Calculated properties

Cu_Al in NiAl(100) (Al-terminated, top-plane site) | RPBE on rescaled rev-vdW-DF2 geometries (remark: the same calculation in rev-vdW-DF2 missed its lab check on pure metals; the clean slab may be magnetic) | substitution energy (Cu taken from solid Cu, Al returned to solid Al): 0.13 eV
single Zn-for-Ti substitution 5.1 Å under the mixed Si–Ti termination of Ti5Si3(0001) | BEEF-vdW on rescaled rev-vdW-DF2 geometries (remark: the same calculation in rev-vdW-DF2 missed its lab check on pure metals) | substitution energy (Zn taken from solid Zn, Ti returned to solid Ti): 1.76 eV
C49-TiSi2(021), Si-terminated, with one top-plane Si replaced by Mg, axes a < c < b | RPBE on rescaled rev-vdW-DF2 geometries (remark: the same calculation in rev-vdW-DF2 missed its lab check on pure metals; the real surface would probably be partly covered by its own adatoms; metastable, as the impurity lies lower away from the site) | substitution energy (Mg taken from solid Mg, Si returned to solid Si): 0.16 eV | segregation energy (from the like site 5.4 Å deep, negative if this site is favored): -1.11 eV
single substitutional Rh impurity in the surface plane of Ru(10-10) | RPBE on rescaled rev-vdW-DF2 geometries (remark: the same calculation in rev-vdW-DF2 missed its lab check on pure metals) | substitution energy (Rh taken from solid Rh, Ru returned to solid Ru): -0.39 eV | segregation energy (from the like site 4.6 Å deep, negative if this site is favored): -0.34 eV